DFT results

| Formula | System | Theory | Remark | Defect formation energy at mid-gap [eV] | Ground-state defect charge for E$_F$ − E$_V$ = E$_g$/2 [e] | Formation energy at the VBM for charge state +1 [eV] |
|---|---|---|---|---|---|---|
| 2H-MoTe$_2$ | copper interstitial defect, μ$_i$ = μ$_i$(pure element) for every species | hybrid DFT (HSE06) | a lower state may be missing; not checked against measurements | 0.86 | 1 | 0.25 |